1. gaseous GaHMe, name: hydrido(methyl)gallium: CCSD(T)//ωB97X-D3(BJ) (remark: not checked against measurements) vertical ionization energy 7.42 eV, adiabatic ionization energy 6.44 eV, EA_v 0.67 eV, EA_ad 1.07 eV, anion vertical detachment energy 1.40 eV
2. O₂ adsorbed on the (010) surface of ScSi with mixed Sc/Si termination (lattice parameters c < a < b): rev-vdW-DF2 (remark: this method missed its lab check on binding energies; the program warned about an electronic state) Gibbs free energy change on adsorption (harmonic) at 200 °C and 10 Pa -2.83 eV, Gibbs free energy change on adsorption (harmonic) at 300 °C and 10 Pa -2.59 eV, Gibbs free energy change on adsorption (harmonic) at 400 °C and 10 Pa -2.35 eV